DFT results

formula & space group & system & functional & result \\
\hline
chalcopyrite magnesium silicon arsenide & I-42d, No. 122 & +3.6% shear strain between [001] and [100] & DFT-r2SCAN & E_strained − E_unstrained 4.499 meV per atom; tangential stress 1.714 GPa \\
Mo & Im-3m & +0.8% biaxial strain in the (111) plane & EAM (force field) & E_strained − E_unstrained 2.677 meV per atom; direction-averaged in-plane stress σ_ip (positive for tension) 3.415 GPa \\
InSc2YN4 & P4/mmm, No. 123 & +2% biaxial strain in the (001) plane, other dimensions held & DFT (LDA) & E_strained − E_unstrained 13.44 meV per atom; direction-averaged in-plane stress σ_ip (positive for tension) 8.646 GPa \\
Al2SSe2 & Cc, No. 9 & +2% biaxial strain in the (010) plane & PET-MAD-S 1.6 (machine-learned potential) & E_strained − E_unstrained 4.352 meV per atom; direction-averaged in-plane stress σ_ip (positive for tension) 1.399 GPa \\
Sc3NiCu2 & Cmmm & +3% biaxial strain in the (001) plane & PET-OMat-S (machine-learned potential) & E_strained − E_unstrained 11.02 meV per atom; direction-averaged in-plane stress σ_ip (positive for tension) 3.679 GPa \\
GeSi5 & I-4m2, No. 119 & -2% uniaxial strain along [110] & PET-OMat-S (machine-learned potential) & E_strained − E_unstrained 2.870 meV per atom; uniaxial tensile stress (negative in compression) -2.194 GPa \\
ilmenite-type zinc metasilicate & - & -1.5% uniaxial strain along [1-100] & DFT-r2SCAN & E_strained − E_unstrained 2.280 meV per atom; uniaxial tensile stress (negative in compression) -5.369 GPa \\
LiNbO3-type zinc metagermanate & R3c, No. 161 & -2% uniaxial strain along [11-20] & DFT (LDA) & E_strained − E_unstrained 3.861 meV per atom; uniaxial tensile stress (negative in compression) -6.644 GPa \\